the gas-phase dissociative electron attachment e⁻ + Y(NHMe)3 → Y(NHMe)2 + NHMe⁻ | ωB97M-V//ωB97X-D3(BJ) (remark: not checked against measurements) | thermodynamic threshold energy at 0 K: 3.45 eV
3C-SiC (F4̄3m), Mn on the Si site (Mn_Si), 3C polytype, charge -1, spin 2, about Cs symmetry, nucleus: Si with 4 C at 1.82 to 1.89 Å, 3.11 Å from the atom with the most spin, mean of 2 alike | hybrid DFT (HSE06) (remark: the isotropic part lacks core polarization) | isotropic hyperfine constant a(²⁹Si): -6.20 MHz | axial spin-dipolar term b of the ²⁹Si A-tensor (A∥ = a_iso + 2b): -0.47 MHz
EtSH adsorbed on bare tetragonal W2N(001), of the β-Mo2N type, molecularly adsorbed at 0.68 per nm² | vdW-DF2 (remark: the surface is metastable, as it has a lower form; at best metastable, as a reacted form is lower in r2SCAN+rVV10) | length of the shortest adsorbate-to-surface S-W bond: 2.56 angstrom
non-crystalline Ga-Zn oxide of metal composition Ga:Zn = 1:5, O atom (bonded to 1 Ga and 3 Zn; 3.49 Å from the defect) at an O vacancy holding one H (charge -1; as H on metal; the missing O was bonded to 4 Zn; nearest metals Zn at 1.6 Å, Zn at 1.7 Å, Zn at 1.7 Å, Zn at 2.2 Å and Zn at 3.5 Å) | DFT (r2SCAN) (remark: such values missed their lab check; a learned potential made the glass; metals trap two of the electrons, and in HSE06 such forms are almost never as stable as charge +1) | nuclear quadrupole coupling constant C_Q of ¹⁷O: -2.88 MHz | EFG asymmetry parameter η: 0.84
hydroxylated (0001) surface of wurtzite ZnO with 5.6 bridging OH groups per nm², surface O atom (bonded to 2 Zn, and to Zn of the adsorbate; 0.3 Å above the adsorbate-free surface's top heavy atom) beside the adsorbed product of the step O-ZnEt* + OH → O-Zn(OH)* + Et (earlier: ZnEt2 binds at O-H and loses Et as C2H6), adsorbate coverage of 0.92 per nm² | HSE06 ΔSCF on r2SCAN+rVV10 geometries (remark: its lab check passed, but had no case like this; the slab has an unscreened polarization field; the slab's own field lowers the top's lines by roughly 0.2 eV against the substrate's; the product may have lower forms) | E_B(O 1s) (adsorbate-free surface E_vac = 0, calibrated to one experimental line): 532.18 eV | O 1s CLS relative to the substrate component: -0.94 eV
amorphous Ga-Zn oxide (Ga:Zn = 5:1), O atom (bonded to 3 Ga and 1 Zn; to 3 Ga without the defect; 3.63 Å from the defect) at an O vacancy (charge +2; the missing O was bonded to 3 Ga; nearest metals Ga at 1.8 Å, Ga at 1.9 Å, Ga at 2.6 Å, Ga at 3.2 Å and Ga at 3.3 Å) | DFT (r2SCAN) (remark: not checked against measurements; a learned potential made the glass; includes a lasting rearrangement of the glass; without the cell's charged background, about 0.2 eV higher per unit of positive charge; with the core hole its sign may differ) | initial-state O 1s core-level binding energy shift relative to the O average in the defect-free film: -0.21 eV | O 1s BE shift (initial state only, same atom, defective minus pristine): -0.30 eV
gas-phase protolysis TiCpCl3 + N2H4 → Ti(NH2NH)CpCl2 + HCl | transition-state theory with Eckart tunneling on PW6B95-D3(BJ)//ωB97X-D3(BJ) (remark: the same calculation in ωB97M-V missed its lab check on rates; one step's saddle wasn't found in DFT) | log₁₀[k_∞(100 °C)/(cm³ molec⁻¹ s⁻¹)]: -17.6 | log₁₀[k_∞(200 °C)/(cm³ molec⁻¹ s⁻¹)]: -17.3 | log₁₀[k_∞(300 °C)/(cm³ molec⁻¹ s⁻¹)]: -17.1 | log₁₀[k_∞(400 °C)/(cm³ molec⁻¹ s⁻¹)]: -16.9
non-crystalline In-Ga oxide of metal composition In:Ga = 3:1, H atom (of a hydroxyl; nearest O at 1.015 and 1.54 Å; its O has Ga at 1.95 Å (which has 3 O), In at 2.16 Å (5 O)) at interstitial H (charge -1; as a hydroxyl; nearest metals Ga at 2.3 Å, In at 2.4 Å, Ga at 2.6 Å, In at 2.6 Å and In at 3.4 Å) | LAK on r2SCAN geometries (remark: such values missed their lab check, which had only other elements; a learned potential made the glass; it may ionize in a larger cell; metals trap two of the electrons, and in HSE06 such forms are almost never as stable as charge +1) | ²H NMR quadrupolar coupling parameter C_Q: 0.151 MHz | EFG asymmetry parameter η: 0.16
vacancy-compensated antipolar Pbca-HfO₂ (12.5 cation% Y, 6.25 cation% Ti, 3.12% of O sites vacant), σ = 0, single SQS configuration, Hf₂₆Y₄Ti₂O₆₂ | DFT (PBEsol) (remark: not checked against measurements; the polar phase is strongly distorted) | energy difference from the polar Pca2_1 phase, E − E(Pca2_1): -8.4 meV per formula unit
tin on the gallium site with added fluorine near the interface of a-HfO₂ on a-InGaZnO₄, distance from interface 1 into the amorphous InGaZnO₄: 1.1 Å | hybrid DFT (HSE06) (remark: one site in one model; a lower state of another sort isn't counted; includes a wider rearrangement of the stack; not checked against measurements) | F binding energy relative to interstitial F 5.0 Å into a-InGaZnO₄, positive if bound, E_F at the CBM of a-InGaZnO₄: 0.31 eV
amorphous InGaZnO_x (In/Ga/Zn molar ratio 1/3/2), O atom (bonded to 2 Ga and 1 Zn; 2.63 Å from the defect) at interstitial H (charge -1; as H on metal; nearest metals Zn at 1.8 Å, In at 2.0 Å, Zn at 2.6 Å, Ga at 2.8 Å and Ga at 2.9 Å) | HSE06 on r2SCAN geometries (remark: such values missed their lab check; a learned potential made the glass; usually not the lowest form at this charge) | nuclear quadrupole coupling constant C_Q of ¹⁷O: 5.31 MHz
P/W(211) (single adatom) | transition-state theory on PBEsol (remark: the same calculation in r2SCAN+rVV10 missed its lab check on barriers) | hopping rate per path in the second easiest direction at 25 °C: 5.3e-09 s⁻¹ | hopping rate per path in the second easiest direction at 100 °C: 8.5e-05 s⁻¹ | hopping rate per path in the second easiest direction at 250 °C: 5.3 s⁻¹ | hopping rate per path in the second easiest direction at 400 °C: 2400 s⁻¹